First-principles data

* Si(111), with one H on each top Si atom, etch step (*Si)SiH2(OH) + HF(g) → *SiH + SiH2F(OH)(g) (HF breaking the last Si-Si back bond), 1.15 nm² cell: RPBE//r²SCAN+rVV10 (remark: not checked against measurements) adsorption energy before reaction (negative if bound) -0.20 eV, reaction energy (from the separated reactants to the separated products) -1.38 eV, reaction energy (from the separated reactants to the adsorbed products, before desorption) -1.28 eV, desorption energy of the gaseous product -0.10 eV